Computed values

Formula, Space group, Case, Method, Result
orthorhombic Li₂Ge₂O₅, Ccc2, at the lattice parameters of Li₂Si₂O₅, DFT (PBE), harmonic average of the effective mass of holes over crystal directions 2.774 mₑ
trigonal MnNiAsBr, P3m1, at p = 16 GPa, DFT (PBEsol), magnetization M 0.68 μB per atom